Simulation summary

According to LDA, trigonal Al3PAs2 (space group #156) (+1% biaxial strain in the (0001) plane) has a calculated direct gap Eg,dir of 1.894 eV. At the r2SCAN level, tetragonal CdZnTe2 (space group #115) (-2.4% biaxial strain in the (110) plane) shows a calculated direct gap Eg,dir of 1.339 eV.